We ran PBEsol ΔSCF on r2SCAN+rVV10 geometries on a B atom (bonded to 3 Cl, and to N of the surface) of intact adsorbed BCl3 on (0001) surface of β-Si3N4 with NH2 and NH coverages of 6.0 and 6.0 nm⁻² (θ = 0.67 nm⁻²) (remark: its lab check passed, but had no case like this) and found that its B 1s binding energy (referenced to the vacuum level of the adsorbate-free surface, calibrated to one measured line) is 196.60 eV.
When a B atom (in B2H3; bonded to 2 H and B, and to 2 Ir of the surface; one of 2 alike) of reacted B2H6 (split into B2H3 (on Ir) and 3 × H (on Ir)) on bare Ir(111) (coverage 0.98 per nm²) is calculated with PBEsol ΔSCF on r2SCAN+rVV10 geometries (remark: its lab check passed, but had no case like this; other products may be lower), the B 1s BE (vs. E_F, one-point calibration to experiment) is 188.93 eV.
When a B atom (in B2H6; bonded to 3 H, and to Si and Ti of the surface) of reacted B2H6 (rearranged) on bare TiSi2 (001) substrate (C54 phase) (θ = 0.64 nm⁻²) is calculated with RPBE ΔSCF on r2SCAN+rVV10 geometries (remark: its lab check passed, but had no case like this; the thin slab distorts; the surface is metastable, as it has a lower form; other products may be lower), the B 1s BE (vs. E_F, one-point calibration to experiment) is 189.17 eV.
When a B atom (in BH3; bonded to 3 H, and to 3 W of the surface) of reacted B2H6 (split into BH3 (on W), BH2 (on W) and H (on W)) on bare W(110) (coverage 0.88 per nm²) is calculated with RPBE ΔSCF on r2SCAN+rVV10 geometries (remark: its lab check passed, but had no case like this; other products may be lower), the B 1s BE (vs. E_F, one-point calibration to experiment) is 189.25 eV.
We ran PBEsol ΔSCF on r2SCAN+rVV10 geometries on a B atom (in BCl2; bonded to 2 Cl, and to O of the surface) of reacted BCl3 (split into BCl2 (on O and Zn) and Cl (on Ga)) on InGaZnO4 (amorphous, bare surface) (θ = 0.86 nm⁻²) (remark: its lab check passed, but had no case like this; one small patch, and a learned potential made the glass; other products may be lower) and found that its B 1s binding energy (referenced to the vacuum level of the adsorbate-free surface, calibrated to one measured line) is 198.81 eV.
When a B atom (bonded to 4 H and B, and to Ru of the surface) of intact adsorbed B2H6 on Ru(0001) surface with a 1/4 ML p(2×2) oxygen adlayer in hcp hollow sites (θ = 0.99 nm⁻²) is calculated with RPBE ΔSCF on r2SCAN+rVV10 geometries (remark: its lab check passed, but had no case like this; at best metastable, as a reacted form is lower), the B 1s BE (vs. E_F, one-point calibration to experiment) is 190.07 eV.
When a B atom (bonded to 3 H, and to 2 Ni and Al of the surface) of intact adsorbed BH3 on bare NiAl(110) (coverage 1.08 per nm²) is calculated with PBEsol ΔSCF on r2SCAN+rVV10 geometries (remark: its lab check passed, but had no case like this), the B 1s BE (vs. E_F, one-point calibration to experiment) is 188.37 eV.
When a B atom (bonded to 3 Cl, and to O of the surface) of intact adsorbed BCl3 on SiO2(101) (α-cristobalite, OSiMe3: 2.4 nm⁻², OH: 2.4 nm⁻²) (θ = 0.61 nm⁻²) is calculated with r2SCAN ΔSCF on r2SCAN+rVV10 geometries (remark: its lab check passed, but had no case like this; one of several forms of this termination; at best metastable, as a reacted form is lower), the B 1s binding energy (referenced to the vacuum level of the adsorbate-free surface, calibrated to one measured line) is 198.36 eV.
We ran PBEsol ΔSCF on r2SCAN+rVV10 geometries on a B atom (bonded to 2 Cl, and to 2 Cu of the surface) of intact adsorbed BCl2 on bare Cu(111) (coverage 1.14 per nm²) (remark: its lab check passed, but had no case like this) and found that its B 1s BE (vs. E_F, one-point calibration to experiment) is 190.53 eV.
We ran PBEsol ΔSCF on r2SCAN+rVV10 geometries on a B atom (bonded to 3 H, and to 2 Si of the surface) of intact adsorbed BH3 on bare Si(100) slab with p(2×2) dimer buckling (θ = 0.85 nm⁻²) (remark: its lab check passed, but had no case like this; partly dissociated, with a bond stretched by over 18%) and found that its B 1s binding energy (referenced to the vacuum level of the adsorbate-free surface, calibrated to one measured line) is 193.69 eV.
When a B atom (in BCl2; bonded to 2 Cl, and to O of the surface) of the adsorbed product of the step O-H* + BCl3 → O-BCl2* + HCl on hydroxylated α-Al2O3(0001), with 15.3 bridging OH per nm² (coverage 0.73 per nm²) is calculated with HSE06 ΔSCF on r2SCAN+rVV10 geometries (remark: its lab check passed, but had no case like this; the product may have lower forms; less sure, as electrons probably drifted into a level that the hole pulls down), the B 1s binding energy (referenced to the vacuum level of the adsorbate-free surface, calibrated to one measured line) is 197.52 eV.
We ran r2SCAN ΔSCF on r2SCAN+rVV10 geometries on a B atom (in B2H6; bonded to 4 H, and to Zr of the surface) of reacted B2H6 (rearranged) on bare m-ZrO2(-111) surface (θ = 0.75 nm⁻²) (remark: its lab check passed, but had no case like this; other products may be lower) and found that its B 1s binding energy (referenced to the vacuum level of the adsorbate-free surface, calibrated to one measured line) is 193.39 eV.
When a B atom (bonded to 3 Cl, and to O of the surface) of intact adsorbed BCl3 on TiN(111), with a full layer of O in the places of the next N, and H on one O in three (coverage 1.08 per nm²) is calculated with r2SCAN ΔSCF on r2SCAN+rVV10 geometries (remark: its lab check passed, but had no case like this; an idealized termination), the B 1s BE (vs. E_F, one-point calibration to experiment) is 193.07 eV.
When an added B atom (bonded to 1 O at 1.49 Å, 3 Ti at 2.18 to 2.31 Å and 1 Hf at 2.36 Å; 1.6 Å into the orthorhombic Hf0.5Zr0.5O2 from the electrode's outer plane that the polarization points towards) at interstitial B (1.6 Å into the orthorhombic Hf0.5Zr0.5O2 from the electrode's outer plane that the polarization points towards) in a stack of orthorhombic Hf0.5Zr0.5O2 thin film between (111)-oriented TiN electrodes, with 5.6 additional oxygen atoms per square nanometer is calculated with PBEsol ΔSCF on r2SCAN geometries (remark: atoms' shifts narrowly missed their lab check; one small model of the interface; the oxide has a head-to-head domain wall; includes a wider rearrangement of the stack; atoms move off their sites; the oxide's binding energies are probably too high), the B 1s BE (vs. E_F, calibrated to one measured line) is 188.75 eV.
We ran PBEsol ΔSCF on HSE06+D3(BJ) geometries on the mean line of the regular B atoms inside the h-BN in a stack of h-BN on monolayer WSe2 (remark: one small model of the interface) and found that its core-level B 1s binding energy (from the valence band maximum of monolayer WSe2, calibrated to one measured line) is 190.39 eV.
When a B atom (bonded to 3 Cl) of intact adsorbed BCl3 on bare, unpassivated (110) RuAl (θ = 1.00 nm⁻²) is calculated with PBEsol ΔSCF on r2SCAN+rVV10 geometries (remark: its lab check passed, but had no case like this; at best metastable, as a reacted form is lower), the B 1s BE (vs. E_F, one-point calibration to experiment) is 191.72 eV.